At the HSE level, SmAgPb (P63mc) shows a calculated band gap of 0.00 eV.